First-principles data

When the Rb2LiTiCl6(10-10) surface in P-3m1, no. 164 (6.0 Å thick film) is calculated with HSE06, the electron affinity is 2.5 eV.
We ran HSE06 on the (001) face of PZO (PbZrO3) in P21/c, no. 14 (11.3 Å thick film) and found that its electron affinity is 2.1 eV.
When a slab model of the (100) surface of EuTiO3Cl (thickness ≈ 9 Å) is calculated with HSE06 (remark: doubtful), the electron affinity is 4.2 eV.
We ran r²SCAN on the LaVOSe2(010) surface in C2/m, no. 12 (7.8 Å thick film) and found that its electron affinity is 3.9 eV.
We ran r²SCAN+D3(BJ)-ATM on the (110) surface of Rb2VF2Cl4 in C2/m (22.4 Å film) and found that its electron affinity is 5.2 eV.
When the Sr2Cu2ZnO2S2(100) surface in I4/mmm, no. 139 (6.0 Å thick film) is calculated with LDA, the electron affinity is 3.9 eV.
We ran HSE06 on the CsKNa2Te2(10-10) surface in P-3m1, no. 164 (4.6 Å thick film) and found that its electron affinity is 1.9 eV.
Experiment gives GeTe (R3m) an electron affinity of 4.2 eV (2e+20 carriers per cm³, from Al-Al2O3-GeTe junction, tunnelling). We ran LDA on a two-dimensional crystal of germanium monotelluride (GeTe) in R-3m, no. 166 (2 layers thick) and found that its electron affinity is 4.3 eV.
When the RbGdO2(11-20) surface in R-3m, no. 166 (7.0 Å thick film) is calculated with GGA-PBEsol, the electron affinity is 1.2 eV.
We ran GGA-PBEsol on the InAlS2(100) surface in I4/mcm, no. 140 (3.9 Å thick film) and found that its electron affinity is 5.1 eV.
We ran HSE06 on the NaAlSe2(001) surface in C2/m, no. 12 (5.6 Å thick film) and found that its electron affinity is 3.5 eV.
When the NaCoNi2O6(010) surface in C2/m, no. 12 (12.5 Å thick film) is calculated with GGA-PBEsol, the electron affinity is 5.4 eV.
We ran HSE06+D3 on a sheet of Cu2SnCl6 in R-3 (2 layers) and found that its electron affinity is 4.6 eV.
When a sheet of HfPt3Se8 is calculated with SOGGA, the electron affinity is 4.5 eV.
We ran GGA-PBEsol on a slab model of the (010) surface of LuYO4 (about 7 Å thick, orientation given in the ordered crystal's axes, with dysprosium in place of the outermost lutetium) and found that its electron affinity is 3.0 eV.
In experiments on BaO (Fm-3m), the electron affinity is 1.3 eV. When the (10-10) surface of NiAs-type BaO in P63/mmc (13.0 Å film) is calculated with GGA-PBEsol, the electron affinity is 0.8 eV.
When the Na2ThF6(11-20) surface in P-31m, no. 162 (11.3 Å thick film) is calculated with r²SCAN+D3(BJ)-ATM+SOC, the electron affinity is 1.5 eV.
We ran r²SCAN on the TeSe5(100) surface in C2, no. 5 (21.1 Å thick film) and found that its electron affinity is 5.1 eV.
We ran BEEF-vdW on the Al2PSb(11-20) surface in R3m, no. 160 (6.2 Å thick film) and found that its electron affinity is 5.1 eV.
We ran rVV10 on the stannite-type Cu2CdSiTe4(100) surface (15.2 Å thick film) and found that its electron affinity is 4.7 eV.
When the Ba3Pd2Ge4(110) surface in C2/m, no. 12 (4.0 Å thick film) is calculated with HSE12s, the electron affinity is 2.5 eV.
We ran LAK on the (110) face of aluminum monoxycarbide (Al2CO) in I-42d, no. 122 (4.7 Å thick film) and found that its electron affinity is 4.1 eV.
When the Cd2SeTe(010) surface in Cm, no. 8 (6.7 Å thick film) is calculated with HSE06, the electron affinity is 3.6 eV.
We ran HSE06 on the CsTlCu2Cl4(010) surface in I222, no. 23 (11.9 Å thick film) and found that its electron affinity is 2.4 eV.